DFT results

r2SCAN gives trigonal La2Pt6Si [P-3m1, #164] a mean Bader basin volume (La) of 18.4 Å³, a mean Bader basin volume (Pt) of 20.4 Å³ and a mean Bader basin volume (Si) of 9.4 Å³.
r2SCAN predicts that Sc4IrPd2Sn [R-3m] has a mean Bader basin volume (Sc) of 11.0 Å³, a mean Bader basin volume (Ir) of 29.1 Å³, a mean Bader basin volume (Pd) of 24.2 Å³ and a mean Bader basin volume (Sn) of 28.0 Å³.
r2SCAN gives KLiSO4 [P63] a mean Bader basin volume (K) of 19.7 Å³, a mean Bader basin volume (Li) of 3.0 Å³, a mean Bader basin volume (S) of 3.5 Å³ and a mean Bader basin volume (O) of 17.2 Å³.
r2SCAN predicts that CaAlGe [P-6m2] has a mean Bader basin volume (Ca) of 15.0 Å³, a mean Bader basin volume (Al) of 15.2 Å³ and a mean Bader basin volume (Ge) of 38.3 Å³.
r²SCAN+rVV10 predicts that monoclinic KNa2Tl3I6 [C2/m, #12] has a mean Bader basin volume (K) of 21.7 Å³, a mean Bader basin volume (Na) of 10.7 Å³, a mean Bader basin volume (Tl) of 33.9 Å³ and a mean Bader basin volume (I) of 54.2 Å³.
r²SCAN+rVV10 gives triclinic C16H18NO3P [P-1, #2] a mean Bader basin volume (C) of 10.0 Å³, a mean Bader basin volume (H) of 6.6 Å³, a mean Bader basin volume (P) of 3.1 Å³, a mean Bader basin volume (O) of 15.6 Å³ and a mean Bader basin volume (N) of 15.8 Å³.
r2SCAN gives monoclinic SmCuS2 [P21/c, #14] a mean Bader basin volume (Sm) of 17.2 Å³, a mean Bader basin volume (Cu) of 12.7 Å³ and a mean Bader basin volume (S) of 23.7 Å³.
r2SCAN gives tetragonal Sc4Co3Ga [P4/mmm, #123] a mean Bader basin volume (Sc) of 11.2 Å³, a mean Bader basin volume (Co) of 21.3 Å³ and a mean Bader basin volume (Ga) of 24.3 Å³.
r2SCAN gives orthorhombic VRuAs [Pnma, #62] a mean Bader basin volume (V) of 10.8 Å³, a mean Bader basin volume (Ru) of 16.7 Å³ and a mean Bader basin volume (As) of 16.2 Å³.
r2SCAN gives rhombohedral Sr2Cu6GaAl [R-3m, #166] a mean Bader basin volume (Sr) of 20.5 Å³, a mean Bader basin volume (Cu) of 19.7 Å³, a mean Bader basin volume (Ga) of 18.1 Å³ and a mean Bader basin volume (Al) of 13.8 Å³.
r2SCAN gives trigonal InRu2O6 [P-3m1, #164] a mean Bader basin volume (In) of 11.9 Å³, a mean Bader basin volume (Ru) of 10.1 Å³ and a mean Bader basin volume (O) of 12.7 Å³.
r²SCAN+rVV10 predicts that tetragonal RbAc5Se8 [I-4, #82] has a mean Bader basin volume (Rb) of 23.8 Å³, a mean Bader basin volume (Ac) of 25.1 Å³ and a mean Bader basin volume (Se) of 33.6 Å³.
r2SCAN gives Ti4Rh2Pd3 [C2/m] a mean Bader basin volume (Ti) of 10.0 Å³, a mean Bader basin volume (Rh) of 19.7 Å³ and a mean Bader basin volume (Pd) of 18.7 Å³.
r2SCAN predicts that tetragonal MgPd3Au12 [P4/mmm, #123] has a mean Bader basin volume (Mg) of 5.5 Å³, a mean Bader basin volume (Pd) of 15.4 Å³ and a mean Bader basin volume (Au) of 18.3 Å³.
r2SCAN gives cubic SrZrO3 [Pm-3m] a mean Bader basin volume (Sr) of 17.6 Å³, a mean Bader basin volume (Zr) of 9.6 Å³ and a mean Bader basin volume (O) of 14.7 Å³.
r2SCAN predicts that orthorhombic Y4GeSi3 [Pmm2, #25] has a mean Bader basin volume (Y) of 16.8 Å³, a mean Bader basin volume (Ge) of 27.6 Å³ and a mean Bader basin volume (Si) of 27.0 Å³.
r2SCAN predicts that KMgH9C2O10 [P-1] has a mean Bader basin volume (K) of 19.6 Å³, a mean Bader basin volume (Mg) of 4.6 Å³, a mean Bader basin volume (H) of 1.6 Å³, a mean Bader basin volume (C) of 3.4 Å³ and a mean Bader basin volume (O) of 16.3 Å³.
r2SCAN predicts that trigonal SrYPd2P2 [P-3m1, #164] has a mean Bader basin volume (Sr) of 18.4 Å³, a mean Bader basin volume (Y) of 14.7 Å³, a mean Bader basin volume (Pd) of 21.7 Å³ and a mean Bader basin volume (P) of 22.9 Å³.
r2SCAN gives NbCrSi [P-62m] a mean Bader basin volume (Nb) of 14.8 Å³, a mean Bader basin volume (Cr) of 11.8 Å³ and a mean Bader basin volume (Si) of 17.4 Å³.
r2SCAN predicts that trigonal MgRh3Ga2 [P-3m1, #164] has a mean Bader basin volume (Mg) of 4.8 Å³, a mean Bader basin volume (Rh) of 18.1 Å³ and a mean Bader basin volume (Ga) of 11.6 Å³.
r2SCAN predicts that In3Al2F9 [R-3c] has a mean Bader basin volume (In) of 27.9 Å³, a mean Bader basin volume (Al) of 3.1 Å³ and a mean Bader basin volume (F) of 14.7 Å³.
r2SCAN predicts that Mg4In5Bi2 [P-1] has a mean Bader basin volume (Mg) of 8.6 Å³, a mean Bader basin volume (In) of 33.3 Å³ and a mean Bader basin volume (Bi) of 42.3 Å³.
r2SCAN predicts that orthorhombic DyPtGe2 [Immm, #71] has a mean Bader basin volume (Dy) of 16.7 Å³, a mean Bader basin volume (Pt) of 22.9 Å³ and a mean Bader basin volume (Ge) of 18.6 Å³.
r²SCAN+U gives monoclinic PbMnF4 [C2/c, #15] a mean Bader basin volume (Pb) of 21.0 Å³, a mean Bader basin volume (Mn) of 10.2 Å³ and a mean Bader basin volume (F) of 14.1 Å³.
r2SCAN predicts that hexagonal Ti4InC2Se [P-6m2, #187] has a mean Bader basin volume (Ti) of 9.6 Å³, a mean Bader basin volume (In) of 26.7 Å³, a mean Bader basin volume (C) of 14.0 Å³ and a mean Bader basin volume (Se) of 20.8 Å³.
r²SCAN+rVV10 predicts that tetragonal CaCoSi [P4/nmm, #129] has a mean Bader basin volume (Ca) of 16.0 Å³, a mean Bader basin volume (Co) of 14.3 Å³ and a mean Bader basin volume (Si) of 26.0 Å³.
r2SCAN predicts that monoclinic SrBi(BF4)F6 [P21/c, #14] has a mean Bader basin volume (Sr) of 16.1 Å³, a mean Bader basin volume (Bi) of 11.6 Å³, a mean Bader basin volume (B) of 1.0 Å³ and a mean Bader basin volume (F) of 15.6 Å³.
r²SCAN+rVV10 predicts that Pu3I7Cl [P3m1] has a mean Bader basin volume (Pu) of 23.4 Å³, a mean Bader basin volume (I) of 51.2 Å³ and a mean Bader basin volume (Cl) of 33.9 Å³.
r2SCAN gives Mg2AlTi3S8 [R-3m] a mean Bader basin volume (Mg) of 6.3 Å³, a mean Bader basin volume (Al) of 4.8 Å³, a mean Bader basin volume (Ti) of 9.9 Å³ and a mean Bader basin volume (S) of 28.6 Å³.
r2SCAN predicts that tetragonal TlAg2VS4 [I-42m, #121] has a mean Bader basin volume (Tl) of 28.7 Å³, a mean Bader basin volume (Ag) of 21.5 Å³, a mean Bader basin volume (V) of 9.9 Å³ and a mean Bader basin volume (S) of 26.5 Å³.
r2SCAN gives trigonal TlNO2 [P3121, #152] a mean Bader basin volume (Tl) of 28.0 Å³, a mean Bader basin volume (N) of 10.1 Å³ and a mean Bader basin volume (O) of 13.8 Å³.
r2SCAN predicts that monoclinic CaMoB3 [P21/m, #11] has a mean Bader basin volume (Ca) of 12.6 Å³, a mean Bader basin volume (Mo) of 15.1 Å³ and a mean Bader basin volume (B) of 10.0 Å³.